## initially bare Si(100), with buckled dimers (p(2×2)), after adsorbing 1.7 I per nm², reaction 1/2 I2(g) → I(surface), 1.18 nm² cell
RPBE//r2SCAN+rVV10 results
remark: r2SCAN+rVV10 missed its lab check on metals
mean energy change of the reaction on going from zero to this coverage: -1.55 eV

## Cl-terminated Ge(111) (one Cl per top Ge) with 7.2 O per nm² adsorbed, reaction O(g) → O(surface), simulation cell with a 1.25 nm² cross-section parallel to the surface
rev-vdW-DF2//r2SCAN+rVV10 results
remark: r2SCAN+rVV10 missed its lab check on metals; a rebuilt layer, which a real surface needn't reach
mean energy change of the reaction on going from zero to this coverage: -5.21 eV